Calculated properties

orthorhombic InPO4 in #62, -2.4% uniaxial strain along [010]
functional: DFT-r2SCAN
first-shell In bond distance (max.): 2.268 Å
average transverse strain: 0.623 %

monoclinic ordered IrNi3Ge0.5Si1.5 in #6
functional: vdW-DF-C09
calculated band gap E_g: 0.00 eV

TiSiN2O in Cc, -0.5% uniaxial strain along [001]
functional: SevenNet-0 (machine-learned potential)
energy difference ΔE with respect to the unstrained lattice: 0.136 meV per atom
uniaxial tensile stress (negative in compression): -0.597 GPa

orthorhombic RuCoPtAg in #47
functional: LDA (VWN)
D(E) averaged from about 0.2 eV below to about 0.2 eV above E_F: 1.624 states/eV per atom
⟨v_F⟩: 2.503 10⁵ m/s
degree of spin polarisation around E_F: -19.65 %
maximum spin magnetic moment on a single atom: 1.549 Bohr magnetons

tetragonal ordered GeTe0.5S0.5 in #123
functional: DFT-PBE
E_f: -0.06 eV atom⁻¹

trigonal In2AlSb3 in #156
functional: PBEsol+D3(BJ)
remark: doubtful: it includes the strain energy of another functional's geometry
E_f: 0.01 eV atom⁻¹

cubic Mo3Si in #225, on the lattice of Fe3Si
functional: DFT-r2SCAN
remark: without LO-TO splitting
maximum zone-center phonon frequency (no LO-TO splitting): 497 cm^-1

SnSiGe2O8 in C2/m, C2/m order with 33% unlike pairs
functional: MS2
electron effective mass: 0.25 m_e

cubic V3Fe in #225, on the lattice of V3Mo
functional: SevenNet-0 (machine-learned potential)
remark: without LO-TO splitting
maximum zone-center phonon frequency (no LO-TO splitting): 171 cm^-1

tetragonal RuCoAl2 in #123
functional: SevenNet-0 (machine-learned potential)
E_f: -0.68 eV atom⁻¹

rhombohedral Bi2FeAlO6 in #146
functional: MACE-MPA-0 (machine-learned potential)
remark: not the ground state
shear modulus (VRH average): 48.40 GPa
E_VRH: 125.8 GPa
elastic stiffness constant C11: 220.6 GPa
elastic stiffness constant C12: 106.4 GPa
elastic stiffness constant C13: 38.21 GPa
elastic stiffness constant C33: 164.9 GPa

trigonal ordered MoS0.25Se1.25Te0.5 in #156, +1.6% biaxial strain in the (0001) plane
functional: WC
calculated band gap E_g: 0.20 eV

trigonal Ti2PtSe2Te4 in #156, -4.5% uniaxial strain along [11-20], other dimensions held
functional: optB88-vdW
remark: doubtful: the k-mesh, or the interpolation on it, may be too coarse
D(E) averaged from about 0.2 eV below to about 0.2 eV above E_F: 0.471 states/eV per atom

trigonal ordered In0.5Ga0.5S0.25Se0.75 in #156
functional: PET-OMat-S+D3(BJ) (machine-learned potential)
elastic stiffness constant C44: 9.19 GPa

NbV2Si6 in C222, at 6 GPa
functional: DFT (LDA)
D(E) averaged from about 0.2 eV below to about 0.2 eV above E_F: 0.483 states/eV per atom

rhombohedral Mn2FeTe3 in #167, at 2 GPa
functional: DFT-PBE
D(E) averaged from about 0.4 eV below to about 0.4 eV above E_F: 1.037 states/eV per atom
degree of spin polarisation around E_F: -36.13 %
maximum spin magnetic moment on a single atom: 2.823 Bohr magnetons

cubic CsRbMnH6 in #216
functional: DFT-PBEsol
remark: doubtful
minimum optical phonon frequency ω_min at the Γ point (imaginary modes negative): 60.57 cm^-1

rhombohedral Hg4P in #166
functional: DFT-PBEsol
D(E) averaged from about 0.2 eV below to about 0.2 eV above E_F: 0.454 states/eV per atom

monoclinic ZrGeSi2O8 in #10, +1% biaxial strain in the (100) plane
functional: DFT-PBE
harmonic mean of the directional hole effective masses: 1.702 m_e
energy difference ΔE with respect to the unstrained lattice: 2.320 meV per atom
mean in-plane stress σ_∥ (positive = tensile): 3.899 GPa

hexagonal SnMoSe4 in #187, +0.75% biaxial strain in the (0001) plane
functional: DFT (LDA)
D(E) averaged from about 0.2 eV below to about 0.2 eV above E_F: 0.315 states/eV per atom

Pd
functional: DFT-r2SCAN
D(E) averaged from about 0.2 eV below to about 0.2 eV above E_F: 2.079 states/eV per atom
⟨v_F⟩: 2.860 10⁵ m/s

GaN, +1.2% biaxial strain in the (0001) plane
functional: DFT-PBE
a-axis lattice constant: 3.258 Å
c lattice constant: 5.217 Å
mass density: 5.800 g/cm3
average nearest-neighbor distance ⟨d_NN⟩: 1.979 Å
shortest bond length from Ga to its first coordination sphere: 1.979 Å
first-shell Ga bond distance (max.): 1.983 Å
experimental value: unstrained GaN (wurtzite, P63mc): a = 3.189, c = 5.185 Å (298 K), density = 6.095 g/cm³ (300 K)

orthorhombic BaZrTe3 in #62
functional: rVV10
remark: doubtful: the gap is so narrow that the bands may be crossed or inverted
calculated minimum direct energy gap: 0.157 eV

orthorhombic Fe2PtPdNi4 in #38
functional: EAM (force field)
minimum optical phonon frequency ω_min at the Γ point (imaginary modes negative): 83.48 cm^-1